Calculated properties

DLPNO-CCSD(T)/CBS//B3LYP-D4 plus ωB97M-V/SMD solvation with no outer waters gives the aqueous-phase complex formation equilibrium [Ir(H2O)6]³⁺ + CH2N5⁻ ⇄ [Ir(CH3N5)(OH)(H2O)4]²⁺ + H2O (ligand, in any protonation state: 5-aminotetrazolate) (remark: the same calculation in ωB97M-V/SMD missed its lab check; the method's mean absolute error on like measurements is 9.5 log units) a log10 of the association constant at 25 °C of 21.8.
r²SCAN predicts that an O atom (bonded to 2 Ga; to 3 Ga without the defect; 2.41 Å from the defect) at an O vacancy (charge +2; the missing O was bonded to 3 Ga; nearest metals Ga at 1.4 Å, Ga at 2.0 Å, Ga at 2.3 Å, Ga at 2.7 Å and Ga at 3.3 Å) in Ga2O3 in the amorphous state (remark: such values missed their lab check; a learned potential made the glass) has a C_Q(¹⁷O) of -5.26 MHz and an electric-field-gradient (EFG) asymmetry η of 0.71.
r2SCAN+rVV10 gives the etch step (*Si)2(*SiF)SiF + H2O(g) → (*Si)2SiF(OH) + *SiHF (H2O breaking the Si-Si dimer bond) on Si(100)-(2×1), with one F on each dimer atom (1.18 nm² cell) (remark: this method missed its lab check on barriers) an activation energy Ea with respect to the adsorbed reactant state of 1.22 eV.
r²SCAN predicts that the F(i)–In(Ga) complex in wurtzite gallium nitride (charge -1, atom: In with 4 N at 2.12 to 2.13 Å and 1 F at 2.48 Å, part of the defect) has an In Bader charge q (ground state) of 1.57 e.
LDA on r2SCAN+rVV10 geometries gives a shorted capacitor of wurtzite Al0.67Sc0.33N (0001) on Mo(110) and under Al(111) (8 cation planes thick, ordered alloy with zigzag chains of the rarer cation, bcc Mo and fcc Al strained to fit the film, abrupt single-domain model, polarized away from the top interface) (remark: not checked against measurements; an electrode reconstructed) an internal electric field along the film normal (positive along the polarization) of 2.4 MV/cm.
r²SCAN predicts that an O atom (bonded to 2 In, 1 Ga and 1 Zn; 3.03 Å from the defect) at an O vacancy holding two H (charge +2; as one H on metal and a hydroxyl; the missing O was bonded to 1 In, 1 Ga and 2 Zn; nearest metals Zn at 2.0 Å, Zn at 2.0 Å, In at 2.2 Å, Ga at 2.4 Å and Zn at 3.4 Å) in amorphous In-Ga-Zn oxide (In:Ga:Zn = 1:1:2) (remark: such values missed their lab check; a learned potential made the glass; the sign means little, as η is near 1) has a C_Q(¹⁷O) of 2.42 MHz and an electric-field-gradient (EFG) asymmetry η of 0.96.
LAK on r2SCAN geometries gives an O atom (of a hydroxyl; neighbours Ga at 1.83 Å (which has 4 O), Zn at 2.11 Å (5 O), In at 2.47 Å (4 O); H at 1.015 Å; 1.02 Å from the defect) at interstitial H (charge -1; as a hydroxyl; nearest metals Ga at 2.3 Å, Zn at 2.6 Å, Ga at 2.6 Å, In at 2.8 Å and In at 2.8 Å) in amorphous In-Ga-Zn-O (In:Ga:Zn = 2:1:3) (remark: such values missed their lab check; a learned potential made the glass; metals trap two of the electrons, and in HSE06 such forms are almost never as stable as charge +1; includes a lasting rearrangement of the glass) a C_Q(¹⁷O) of 4.29 MHz and an electric-field-gradient (EFG) asymmetry η of 0.81.
RPBE gives antimony at the [1-10] tilt Σ3 (112) symmetric coincidence-site-lattice grain boundary in BCC Mo (solute coverage of one atom per 0.73 nm²) (remark: the same calculation in r2SCAN missed its lab check) a solute segregation energy to the lowest-energy site from a substitutional site in bulk Mo (negative if bound) of -0.31 eV.
rev-vdW-DF2 gives the reaction Ni(iPr-amd)2(g) + 4 AlH3(N(CH3)3)(g) → NiAl3(s) + AlH2(iPr-amd)(g) + 4 N(CH3)3(g) + 2 CH3CHCH2(g) + CH3CN(g) + 9/2 H2(g) + NH3(g) (iPr-amd: N,N'-diisopropylacetamidinate) (remark: this method missed its lab check, putting depositions too far uphill) an electronic energy of reaction of -1.29 eV, a ΔG_rxn (200 °C, each gas at 1 bar) of -7.54 eV, a ΔG_rxn (300 °C, each gas at 1 bar) of -8.74 eV and a ΔG_rxn (400 °C, each gas at 1 bar) of -9.94 eV.
r²SCAN gives Cd(Al) in nickel monoaluminide (NiAl) in #221 (remark: not checked against measurements) a defect formation energy of dissolved Cd, chemical potentials fixed by bulk Cd and bulk Al of 1.88 eV.
r²SCAN predicts that the polar Pca2₁ phase of Hf0.5Zr0.5O2 with 6.25 cat.% Sn ((001) thin film, in-plane biaxial strain +2%, one Hf15Zr15Sn2O64 quasirandom supercell, homogeneous ferroelectric switching along the polar/spacer layer-exchange path) (remark: the same calculation in r2SCAN+rVV10 missed its lab check; real films switch at far lower fields) has a homogeneous-switching coercive field from the path's steepest slope, forward of 26.3 MV/cm and an intrinsic coercive field from max. dE/dP along the path, backward switching of 29.5 MV/cm.
HSE06 gives B on C's site next to S on C's site in 4H-SiC in P63mc (in its lowest form at each charge) (remark: its two charges lie on unlike sites or axes; not checked against measurements) a thermodynamic transition level ε(+1/0) relative to the valence band maximum at a hydrostatic volumetric strain of -1.5% of 2.874 eV, a thermodynamic transition level ε(+1/0) relative to the valence band maximum at a hydrostatic volumetric strain of +1.5% of 2.842 eV, a (+1/0) charge transition level above the VBM at -2% biaxial strain in the (001) plane of 2.805 eV, a (+1/0) charge transition level above the VBM at +2% biaxial strain in the (001) plane of 2.696 eV, an ε(+1/0) − E_VBM for the lowest-energy orientation under [100] uniaxial stress at -1% strain of 2.788 eV and an ε(+1/0) − E_VBM for the lowest-energy orientation under [100] uniaxial stress at +1% strain of 2.801 eV.
HSE06 gives a Ga atom (bonded to 4 N at 1.91 to 1.95 Å; 3.8 Å from the defect's centre; 1.0 Å into the GaN from the interface at the Ga face (0001) of GaN) at interstitial H (charge -1; 2.3 Å into the Al0.25Ga0.75N from the interface at the Ga face (0001) of GaN) in a stack of epitaxial Al0.25Ga0.75N on GaN(0001) with no misfit strain relaxation (remark: one small model of the interface; the alloy is an ordered stand-in) an IAO-derived net atomic charge q(Ga) in the ground state of 0.85 e.
ωB97M-V/SMD//B3LYP-D4 gives the aqueous Si(SiH3)3–F + H2O reaction (Si–F cleavage, cluster model of Si following a halogen etch) (1 extra explicit H2O, pure water with no added etchant, direct, adduct-free) (remark: this method missed its lab check; the change with temperature is unreliable) an effective activation Gibbs energy at 80 °C (maximum rise above the lowest preceding minimum, reactants included) of 107.4 kJ mol⁻¹, a log10 k (Eyring, per bond, k in s⁻¹, 80 °C, pure water) of -3.0, an effective activation Gibbs energy at 160 °C (maximum rise above the lowest preceding minimum, reactants included) of 119.7 kJ mol⁻¹ and a log10 k (Eyring, per bond, k in s⁻¹, 160 °C, pure water) of -1.5.
HSE06 on r2SCAN geometries predicts that a Zn atom (bonded to 4 O at 1.91 to 2.37 Å) in a-GaZnO (Ga:Zn = 1:2) (quenched sample no. 3, free of defects) (remark: such values missed their lab check; a learned potential made the glass) has a nuclear quadrupole coupling constant C_Q of ⁶⁷Zn of 40.3 MHz.
PBEsol + Kubo-Greenwood predicts that Zn randomly substituted for Si in nickel monosilicide (NiSi) in #62 (6.2 defects per 100 lattice sites, i.e. 12% of the Si sublattice, static lattice, directionally averaged) (remark: a cell changed shape, which a film might not allow) has a ρ_res of 20.6 μΩ·cm and a residual resistivity per unit defect concentration of 3.3 μΩ cm per % of sites.
r2SCAN molecular dynamics predicts that one impact of a neutral 15 eV Ar atom on Si0.5Ge0.5(100)-2×1 passivated with one chlorine atom per dimer atom (incident along the surface normal, on a trajectory passing 0.53 Å from the Cl atom 2.0 Å above the top and 1.22 Å from the Ge atom at the top, substrate at 0 K) (remark: one trajectory, not a mean) has a kinetic energy of all atoms neither sputtered nor reflected at the end of the run (336 fs) of 3.87 eV, a potential-energy increase ΔEp in the final frame, at 336 fs of 6.40 eV and an energy dissipated by the damping representing the surrounding solid by the end of the 336 fs run of 1.41 eV.
LAK on r2SCAN geometries gives an O atom (bonded to 2 Ga and 1 Zn; 2.95 Å from the defect) at an O vacancy holding two H (charge 0; as two H on metals; the missing O was bonded to 3 Ga; nearest metals Ga at 1.8 Å, Ga at 2.1 Å, Ga at 2.2 Å, Ga at 3.1 Å and Zn at 3.4 Å) in a-GaZnO (Ga:Zn = 5:1) (remark: such values missed their lab check; a learned potential made the glass) a C_Q(¹⁷O) of 5.74 MHz.
HSE06-D3(BJ) on r2SCAN+rVV10 geometries gives the AcBbA BcCaB configuration of double-layer In2S3 (α-In2Se3 structure type, inner cations tetrahedral, outer cations octahedral) (P = 1 GPa along the layer normal, ABC notation starting at the bottom, uppercase for anion sites) (remark: not checked against measurements; a layer's own planes slip at some shifts, so it may keep its form only by symmetry) a Δφ (electrostatic potential in vacuum, above minus below) of 27.8 mV.
r²SCAN predicts that a Si dangling bond backed by two O and one Si near the SiO2/Si(110) interface (1.4 Å into the amorphous SiO2 from interface 1, total charge 0, reaction: among the atoms of Si• + H2S, a step that breaks S-H and forms Si-H) (remark: one path at one site in one model; a more direct path may be much lower; the reactants have a lower arrangement; not checked against measurements) has a forward barrier height of 0.18 eV.
TASK gives interstitial O near the interface of amorphous HfO2 on amorphous Al2O3 (5.8 Å into the amorphous HfO2 from interface 1, bonded to 3 Hf + 1 O at charge +2, bonded to 4 Hf at charge -2) (remark: one site in one model; the glass itself may hold the carrier; includes a wider rearrangement of the stack; the defect moves or rebonds away from this site; not converged with the cell's size; its depth differs with its charge; the same calculation in HSE06 missed its lab check) a thermodynamic transition level ε(0/-2) relative to the valence band maximum of amorphous HfO2 of 0.43 eV.
r2SCAN on r2SCAN+rVV10 geometries predicts that the reaction Si-O + H2 → Si-H + H-O of one molecule with one Si-O bond in Hf2Si2O5N2 in the amorphous state (attack on Si with 3 O and 1 N neighbours at one 1.64 Å bond chosen for a low-lying transition state, the departing O having 1 Si and 2 Hf neighbours at 90° and 138° to the bond) (remark: the same calculation in r2SCAN+rVV10 missed its lab check on reaction energies; a learned potential made the glass; other bonds change too; the search is unsure in glasses with a metal; the attacked bond doesn't fully break) has a ΔE_rxn (vs. free molecule + empty glass, negative = favourable) of 1.11 eV.
r2SCAN ΔSCF gives an added O atom (bonded to 6 Ti at 2.21 to 2.24 Å; 3.5 Å into the electrode from the electrode's outer plane that the polarization points towards) at O on N's site (3.5 Å into the electrode from the electrode's outer plane that the polarization points towards) in a stack of TiN(111)/orthorhombic Hf0.5Zr0.5O2/TiN(111) stack (remark: atoms' shifts narrowly missed their lab check; one small model of the interface; the stack's own moments are left out) a Fermi-level-referenced O 1s binding energy (calibrated with one measured line) of 531.30 eV.
PBEsol ΔSCF on r2SCAN+rVV10 geometries predicts that a Si atom (in Cl3Si; bonded to 3 Cl, and to 3 Pd of the surface) of reacted Si2Cl6 (split into Cl3Si (on Pd), 2 × Cl (on Pd) and ClSi (on Pd)) on bare Pd(111) (coverage 0.95 per nm²) (remark: its lab check passed, but had no case like this; other products may be lower) has a Si 2p3/2 BE (vs. EF, one-point calibration to experiment) of 101.07 eV.